DFT results

rev-vdW-DF2 run on SnPtSe4 (space group P21/m, no. 11) finished: mean spacing of the layers = 5.667 Å
PBE+D3(BJ) run on TiMoS4 (space group Cm, no. 8) finished: mean spacing of the layers = 5.755 Å